ordered Ga0.5Al0.5Sb (Cm, No. 8), applied [100]–[010] shear of +4.5% by PBE => mean NN distance 2.681 Å, shortest Al nearest-neighbour distance 2.680 Å, maximum first-shell Al–neighbour separation r_max 2.701 Å
ordered RuSn0.75Si0.25 (R3, No. 146), with the lattice vectors of Ru4Ge3Si by PBE => mean NN distance 2.477 Å, average Sn-site bond length (13 nearest neighbors) 2.796 Å